DFT results

RhCaSb₂ (#129), (100) face, film 4.3 angstroms in thickness by HSE (remark: doubtful: it includes the strain energy of another functional's geometry) => γ_surf 0.66 J/m^2